First-principles data

DFT-PBEsol run on cubic N3 P1 Sc4 (Pm3̄m, No. 221) finished: bulk modulus B = 161 GPa
DFT-PBEsol run on tetragonal Li1 Rh2 Ti1 (P4/mmm, No. 123) finished: bulk modulus B = 155 GPa
DFT-HSE06 run on orthorhombic Pb4 S5 Sr1 (Immm, No. 71) finished: bulk modulus B = 56 GPa
DFT-HSE06 run on tetragonal Ca2 Ga1 Sn1 (P4/mmm, No. 123) finished: bulk modulus B = 38 GPa
DFT-PBEsol run on rhombohedral ordered Cs₁.₅KLi₀.₅Sb (R3̄m, No. 166) finished: bulk modulus B = 13 GPa
DFT-PBEsol run on Pb3CdTe4 (Pmmm) finished: bulk modulus B = 46 GPa
DFT-PBEsol run on HgCu4 (I4/m) finished: bulk modulus B = 146 GPa
rVV10 run on monoclinic I6 Sr2 Zn1 (C2/m, No. 12) finished: bulk modulus B = 23 GPa
DFT-PBEsol run on tetragonal Hf1 Ru1 Si2 Ti1 (I4̄m2, No. 119) finished: bulk modulus B = 180 GPa
DFT-r2SCAN run on RbTlSn2Cl6 (R3) (remark: doubtful: it relaxed to a cell whose proportions differ from the given one's by over 8%) finished: bulk modulus B = 9 GPa
rVV10 run on monoclinic Br3 I1 Pt1 (C2/m, No. 12) finished: bulk modulus B = 29 GPa
DFT-PBEsol run on tetragonal Al1 Cu1 Rh2 (P4/mmm, No. 123) finished: bulk modulus B = 218 GPa